Computed values

Ag2GeS2Te (100) (Imm2, #44), 6.2 Å slab by SG4 → E_vac − E_CBM 4.3 eV
FrTlCl3, (110) film, ~8 Å thick, outermost Cl replaced by I by PBEsol → mean nearest-neighbor separation 2.893 Å, height difference Δz between the highest and lowest atoms 7.848 Å, minimum distance d_min from a substitution site to any atom in the rest of the slab 2.822 Å
Si7C3Ge4 (P1, #1), substitutional tin on the silicon site (Sn_Si) (site 6 of 7), 1 of 14 replaced by r²SCAN+SOC → DOS within ~0.4 eV of EF 0.059 states/eV per atom
ZrIrPt2 (P4/mmm, #123) by r2SCAN → lattice constant a 3.968 Å, lattice constant c 4.050 Å